Computed values

Mn4GeS8 in F-43m, (001) surface plane, t_film = 4.6 Å
functional: DFT-HSE06
net magnetization: 1.23 Bohr magnetons per atom

NpOs2Si2 in I4/mmm, (100) surface plane, t_film = 6.2 Å
functional: DFT (LDA)
density of states within about 0.2 eV of the Fermi energy: 2.437 states/eV per atom
spin polarisation of the electronic states near the Fermi level: 71.69 %
max. atomic spin moment ms: 3.662 Bohr magnetons

ScZrTaO6 in P42nm, (100) surface plane, t_film = 4.8 Å
functional: DFT-HSE06
calculated Eg (direct): 5.597 eV

RbZn2BO3Cl2 in R32, B-site Ge, on 1 of 4 sublattice sites
functional: DFT-r2SCAN
net magnetic moment of the simulation cell (spin only): 1 Bohr magnetons
max. atomic spin moment ms: 0.123 Bohr magnetons

CaAl2Te4, (100)-oriented slab, ca. 12 Å thick, in the ordered crystal's own setting, outermost Te sites occupied by S
functional: DFT (LDA)
EA: 3.97 eV

SnGeSe4 in P-42c, (101) surface plane, t_film = 15.1 Å
functional: DFT-HSE06
average nearest-neighbor distance: 2.401 angstrom
slab thickness between the outermost nuclei: 14.46 angstrom
closest atom–atom distance: 2.345 angstrom

HfSeTe in F-43m, (100) surface plane, t_film = 9.7 Å
functional: MACE-MPA-0 (machine-learned potential)
remark: doubtful: the cell's symmetry or starting geometry may have kept it from a lower structure
surface formation energy: 0.57 J/m²

BaSr2CaO4 in P4/mmm
functional: DFT (LDA)
formation energy per atom: -2.95 eV per atom